DFT results

According to r²SCAN, orthorhombic Ca3MgS3O [Amm2, orthorhombic] has a hole effective mass m_h* harmonically averaged over directions of 0.675 m0, a G_H of 37.55 GPa, a VRH-averaged elastic modulus E of 93.59 GPa, a Poisson's ratio (Hill) of 0.246, a polycrystalline longitudinal sound velocity of 6.628 km/s and a transverse wave speed c_T in a polycrystalline solid of 3.846 km/s.
According to GGA-PBEsol, the trigonal NaLi2LaP2(11-20) surface [P-3m1, trigonal] (10.7 Å thick film) has a calculated direct band gap of 1.116 eV.
According to GGA-PBEsol, ZrNbFe2AsP [Pmn21] has an electronic DOS in a window of about ±0.4 eV centered on the Fermi energy of 0.705 states/eV per atom and an E_mix (ref. ZrNbFe2P2 and ZrNbFe2As2, both Pmn21) of 7.331 meV per atom.
According to vdW-DF2, tetragonal Ca4PtBiO [I4mm, tetragonal] has an electronic DOS in a window of about ±0.4 eV centered on the Fermi energy of 0.328 states/eV per atom.
According to PET-OMat-S (machine-learned potential), hexagonal Nb2Mn3Al [P63/mmc, hexagonal] has an atomic volume of 13.8 A^3/atom.
At the r²SCAN level, monoclinic Cd4SnS4Se [Cm, monoclinic] (remark: doubtful: the average over energy may be far from the value at the Fermi level itself, and can even change the other way) shows an electronic DOS in a window of about ±0.4 eV centered on the Fermi energy of 0.074 states/eV per atom.
According to r2SCAN+SOC, Sn at the Si position (Sn_Si) (site 3 of 3) in monoclinic Ge3Si3C4 [C2, monoclinic] (substituted fraction x = 1/15) has an electronic DOS in a window of about ±0.4 eV centered on the Fermi energy of 0.120 states/eV per atom.
At the LAK level, tetragonal WMoCuAl5 [P4/mmm, tetragonal] shows an electronic DOS in a window of about ±0.4 eV centered on the Fermi energy of 0.104 states/eV per atom.
According to GGA-PBEsol, a neutral vacancy on the W sublattice (V_W) (site 1 of 5) in trigonal W5AlN6 [P3m1, trigonal] (relative to the pure elements, supercell of 48 atoms) has an E_form of 1.95 eV.
At the GGA-PBEsol level, monoclinic Co3In2O8 [C2/m, monoclinic] shows a bulk elastic modulus of 191 GPa.
At the r2SCAN+rVV10 level, the rhombohedral Co2Ni3(0001) surface [R-3m, rhombohedral] (10.0 Å thick film) shows a total magnetic moment per atom of 1.18 μB per atom.
According to r²SCAN, tetragonal Ta2Co3Ni3Al4 [I4/mmm, tetragonal] has a density of 9.271 g/cm³, an average nearest-neighbor distance of 2.469 Å, a unit-cell edge length a of 3.960 Å, a lattice parameter c of 18.79 Å, a mean separation ⟨d⟩ between cobalt and its 8 closest neighbors of 2.527 Å and a mean separation ⟨d⟩ between nickel and its 8 closest neighbors of 2.530 Å.